Q: What does PBEsol on HSE06 geometries give for Sc on Ga's site next to interstitial N in wurtzite GaN in P63mc (charge +2, spin 1/2, about Cs symmetry, nucleus: Sc with 6 N at 2.02 to 2.40 Å, part of the defect, 2.36 Å from the atom with the most spin) (remark: not checked against measurements)?
A: The e²qQ/h of ⁴⁵Sc is -46.2 MHz.

Task: estimate the r²SCAN on HSE06 geometries result for a defect pair of carbon at the nitrogen position and scandium at the aluminum position (CN–ScAl) in AlN (charge 0, spin 1/2, about C3v symmetry, nucleus: Sc with 3 N at 2.04 to 2.05 Å and 1 C at 2.12 Å, part of the defect, 2.12 Å from the atom with the most spin) (remark: not checked against measurements).
Answer: e²qQ/h of ⁴⁵Sc -26.6 MHz

Task: estimate the HSE06 result for a defect pair of scandium at the hafnium position and silicon at the hafnium position (ScHf–SiHf) in baddeleyite-type HfO2 (charge -2, spin 1/2, about C1 symmetry, nucleus: Sc with 7 O at 2.05 to 2.31 Å, part of the defect, 2.88 Å from the atom with the most spin) (remark: not checked against measurements).
Answer: e²qQ/h of ⁴⁵Sc -10.6 MHz and quadrupole asymmetry parameter 0.63